First-principles data

With DFT-PBEsol, we obtain for Sc3Rh2Pt in P4/mmm, tetragonal a calculated band gap of 0.00 eV. With optB88-vdW, we obtain for GeH4 (monogermane) in I-43m, cubic (at 1 GPa) (remark: doubtful) a hole mass (harmonic mean over directions) of 0.899 m_e. Calculations on Ca2TeF2 in P-3m1, trigonal (ε_biax = -1% in the (11-20) plane) with DFT (LDA) (remark: doubtful) yield a hole mass (harmonic mean over directions) of 0.555 m_e. With PET-OMat-S (machine-learned potential), we obtain for D022 niobium trialuminide a volume of 16.0 Å³/atom.